{"formula": "wurtzite AlN with 16.7% Ca and 16.7% Ti on the cation sublattice", "case": "zero pressure, single Al32Ca8Ti8N48 SQS realization, uniform (no nucleation or domain walls) switching through the layered hexagonal structure", "xc": "r2SCAN+rVV10", "remark": "not checked against measurements", "polarization switching barrier [meV per formula unit]": 169.9, "ΔE between final and initial polarization states, E_final − E_initial, with dopants kept on their original sites [meV per formula unit]": -5.3, "spontaneous polarisation along c, taken as half the switched charge [μC/cm²]": 118.9}
{"formula": "AlN(0001) fully covered by NH2 and NH3 in a 3:1 ratio, one per top Al site", "case": "reaction N-H* + MoO2(acac)2 → N-MoO2(acac)* + Hacac (MoO2(acac)2 = bis(acetylacetonato)dioxomolybdenum), 1.00 nm² surface unit cell", "xc": "optB88-vdW//r2SCAN+rVV10", "remark": "not checked against measurements; other bonds change too; the polar slab has an unscreened field", "reaction energy to the fully separated products, referenced to the separated reactants [eV]": 0.03}
{"formula": "orthorhombic NiSi", "sg": "Pnma", "case": "N_i, NH3/H2 atmosphere at 1 bar per gas, in the absence of compound formation", "xc": "r2SCAN+rVV10 on rescaled r2SCAN geometries", "remark": "not checked against measurements", "log₁₀ ceq (dissolved N atoms per host atom, T = 100 °C)": -32.2, "log₁₀ ceq (dissolved N atoms per host atom, T = 400 °C)": -17.5, "log₁₀ ceq (dissolved N atoms per host atom, T = 800 °C)": -10.5}
{"formula": "P in place of one Al atom 2.8 Å below the Al-terminated RuAl(100) surface", "xc": "r2SCAN+rVV10 on rescaled rev-vdW-DF2 geometries", "remark": "the same calculation in rev-vdW-DF2 missed its lab check on pure metals", "reaction energy of P-for-Al substitution by PH3 gas, with 3/2 H2(g) and solid Al as by-products [eV]": 0.12, "E_segr from a like site at 5.8 Å depth to this site (negative if exothermic) [eV]": 0.41}